{"formula": "Ru(C2H5)Cl3* dissociation into RuCl3* and C2H5* on Ru(0001)", "xc": "rev-vdW-DF2", "remark": "further bonds break past the saddle", "length of the breaking Ru-C bond in the transition state [angstrom]": 2.82, "magnitude of the imaginary frequency at the transition state in the rigid-slab approximation [cm-1]": 210, "Q_ads^TS (Bader, net) [e]": -1.09, "zero-point energy correction to the forward activation energy [eV]": -0.09}